Computed values

hybrid DFT (HSE06) run on rutile TiO2 [P42/mnm], vanadium (V, which isn't a vacancy) on Ti's site, net spin 0 μB at charge +1 and 1 μB at charge 0 (remark: depends on the cell's size; such barriers missed their lab check, and real ones can be far lower) finished: Marcus electron-capture barrier, q = +1 = 0.05 eV